Calculated properties

amorphous SiO2 film surface with an areal OH density of 4.1/nm², reaction Mo(cht)(CO)3 → Mo(cht)(CO)2* + CO (Mo(cht)(CO)3 = tricarbonyl(cycloheptatriene)molybdenum) at a full inhibitor layer of trimethoxy(propyl)silane (bound by Si(nPr)(OMe)3 + H* → SiC5H13O2* + CH4O; 2.8 per nm²), 1.45 nm² slab cell, gas phase at 10 Pa by transition-state theory on optB88-vdW//r²SCAN+rVV10 (remark: not checked against measurements; a structure isn't fully relaxed; from a constrained structure, not a true saddle; one patch of a glass that a learned potential made; the slab has a lower form; with estimated vibrations) => log10 of the first-order rate constant for reaction of the adsorbed species, in s⁻¹, at 250 °C -33.9